Simulation summary

We ran DD-PBE0 on O-site F in amorphous Ga-Zn mixed oxide ([Ga]:[Zn] = 2:1) (remark: a learned potential made the glass; not checked against measurements) and found that its std. dev. of the charge-state transition level ε(+1/-1) over sites is 0.27 eV.
When oxygen vacancy (V_O) in amorphous indium tin oxide with In:Sn = 5:1 is calculated with HSE06 (relaxed in HSE06) (remark: a learned potential made the glass; not checked against measurements; the RPA puts such levels lower in energy; some of its traps are shallow in r2SCAN, and may ionise in a larger cell; leaves out sites that trap nothing; at some sites another trap is over 1 eV lower), the std. dev. of the charge-state transition level ε(+2/0) over sites is 0.45 eV and the site-to-site standard deviation of the +2/0 thermodynamic transition level, allowing any energy-lowering hop in each charge state is 0.38 eV.
We ran HISS on interstitial H in amorphous Ga-Sn oxide (Ga:Sn = 1:1) (remark: a learned potential made the glass; not checked against measurements) and found that its site-to-site standard deviation of the charge transition level ε(+1/-1) with the -1 state restricted to the hydride is 0.25 eV.
We ran DFT-HSE06 on amorphous indium tungsten oxide (In:W = 14:1 in atomic ratio) with interstitial hydrogen (remark: a learned potential made the glass; not checked against measurements; the RPA puts such levels lower in energy; single trapped electrons weren't searched, and may be lower in hybrids) and found that its site-to-site standard deviation of the charge transition level ε(+1/-1) with the -1 state restricted to the hydride is 0.17 eV.